Within HSE, interstitial Fe inside the layer in free-standing monolayer 1T-PtSe2 (remark: such values missed their lab check) is found to have a donor level (+1/0) above Ev of 0.42 eV, a donor level (+1/0) below Ec of 1.56 eV, a defect level ε(+1/0) with respect to the vacuum level of -5.71 eV, an acceptor level (0/-1) above Ev of 1.35 eV, an acceptor level (0/-1) below Ec of 0.62 eV and a defect level ε(0/-1) with respect to the vacuum level of -4.78 eV.
an extra Ge atom in amorphous silicon oxycarbide with 9% C and no H (mean over cells' lowest sites) was studied in r2SCAN+rVV10 on r2SCAN geometries (remark: not checked against measurements; the glass is a bond-switching model; a charge between them is left out, as it didn't stay on the guest), where its transition level (+2/0) above Ev equals 1.95 eV.
Within r²SCAN, lithium in an interstitial position paired with zinc at the gallium position (Liᵢ–Zn_Ga) in beta-gallium oxide [C2/m, No. 12] (charge-state-specific ground-state geometry) (remark: its two charges lie on unlike sites or axes; one charge would lose its carrier to a band; not checked against measurements) is found to have a donor level (+1/0) above Ev of -0.08 eV, a ∂(ε(+1/0) − E_VBM)/∂P of 2 meV/GPa and a pressure coefficient of the depth of the (+1/0) charge transition level below the conduction band edge of 44 meV/GPa.
Within r²SCAN, cadmium at the titanium position (Cd_Ti) in antiferrodistortive strontium titanate (net spin moment: 0 μB for charge 0, 1 μB for charge -1) (remark: one charge is never the lowest (negative U); depends on the cell's size; may include a distortion of the host itself; this method missed its lab check) is found to have an acceptor level (0/-1) above Ev of 0.24 eV and an acceptor level (0/-1) below Ec of 2.06 eV.
Rhenium at the molybdenum position (Re_Mo) in molybdenite (molybdenum disulfide) [P6₃/mmc, No. 194] (net spin moment: 0 μB for charge +1, 1 μB for charge 0) was studied in r²SCAN (remark: probably too deep; this method missed its lab check), where its donor level (+1/0) above Ev equals 0.81 eV and its donor level (+1/0) below Ec equals 0.18 eV.
Within G₀W₀@r2SCAN + r2SCAN relaxation energies, Sc on Y's site in YAG (Y3Al5O12) [Ia-3d] (remark: less sure for a partly filled d or f shell; the carriers may be the host's own; a charge may not be stable; the host's gap may be too narrow; not converged with the cell's size; not checked against measurements) is found to have an acceptor level (0/-1) above Ev of 6.90 eV.
Within r2SCAN+rVV10 with HSE06 band edges, potassium at the gallium position (K_Ga) in gallium antimonide (GaSb) (remark: an unsure finite-size correction; spin-orbit coupling matters here, and is left out; a charge may not be stable) is found to have a double acceptor level (-1/-2) above Ev of 0.45 eV and a double acceptor level (-1/-2) below Ec of 0.43 eV.
Within rev-vdW-DF2, Ni-for-S substitution in a freestanding 1T-phase SnS₂ monolayer (remark: the same atoms are lower as another defect; such values missed their lab check) is found to have an acceptor level (0/-1) above Ev of 1.68 eV, an acceptor level (0/-1) below Ec of -0.20 eV and a defect level ε(0/-1) with respect to the vacuum level of -5.26 eV.
Within HSE, vanadium (V, which isn't a vacancy) on Si's site next to interstitial H in 4H-SiC [P63mc] (on the hexagonal site of Si, net spin 2 μB at charge 0 and 1 μB at charge -1, in a metastable form at charge 0) is found to have an acceptor level (0/-1) above Ev of 1.99 eV and an acceptor level (0/-1) below Ec of 1.16 eV.
Within r2SCAN+rVV10 with HSE06 band edges, Sb on Cd's site in zinc-blende CdTe [F-43m] (remark: a charge may not be stable; spin-orbit coupling matters here, and is left out) is found to have a double donor level (+2/+1) above Ev of 0.04 eV and a double donor level (+2/+1) below Ec of 1.54 eV.
Within DD-r2SCAN, copper at the tin position (Cu_Sn) in rutile tin dioxide (net spin moment: 3 μB for charge 0, 2 μB for charge -1) (remark: the spin is unsure) is found to have an acceptor level (0/-1) above Ev of 1.43 eV and an acceptor level (0/-1) below Ec of 2.56 eV.
Fluorine in an interstitial position paired with sulfur at the oxygen position (Fᵢ–S_O) in low quartz (silica) (charge-state-specific ground-state geometry) was studied in r²SCAN (remark: not checked against measurements), where its donor level (+1/0) above Ev equals 1.34 eV, its ∂(ε(+1/0) − E_VBM)/∂P equals 97 meV/GPa and its pressure coefficient of the depth of the (+1/0) charge transition level below the conduction band edge equals -4 meV/GPa.
Within DD-r2SCAN, a vacant gallium site paired with silicon at the arsenic position (Va_Ga–Si_As) in gallium arsenide (GaAs) (net spin moment: 0 μB for charge 0, 1 μB for charge -1) (remark: it has rearranged away from the named sites; the same atoms are lower as another defect; one charge is never the lowest (negative U)) is found to have an acceptor level (0/-1) above Ev of 0.48 eV and an acceptor level (0/-1) below Ec of 0.87 eV.
Within rev-vdW-DF2, the in-layer Si interstitial in free-standing WSi₂N₄ monolayer (remark: the same atoms are lower as another defect; such values missed their lab check) is found to have a donor level (+1/0) above Ev of 0.43 eV, a donor level (+1/0) below Ec of 1.65 eV, a defect level ε(+1/0) with respect to the vacuum level of -4.92 eV, an acceptor level (0/-1) above Ev of 1.91 eV, an acceptor level (0/-1) below Ec of 0.17 eV and a defect level ε(0/-1) with respect to the vacuum level of -3.44 eV.
Within DD-r2SCAN, manganese at the gallium position paired with calcium at the gallium position (Mn_Ga–Ca_Ga) in gallium nitride (GaN) (net spin moment: 4 μB for charge -1, 5 μB for charge -2) (remark: the pair isn't bound at some charges) is found to have a double acceptor level (-1/-2) above Ev of 2.59 eV and a double acceptor level (-1/-2) below Ec of 1.10 eV.
Platinum at the germanium position (Pt_Ge) in ordered GeSe₀.₂₅S₀.₇₅ [P-1, No. 2] (ordered alloy, Wyckoff 2i, site coordination 2 S + 1 Se, d_avg = 2.48 Å) was studied in HSE (remark: spin-orbit coupling matters here, and is left out; less sure for a partly filled d or f shell; a charge may not be stable), where its donor level (+1/0) above Ev equals 0.05 eV and its donor level (+1/0) below Ec equals 1.58 eV.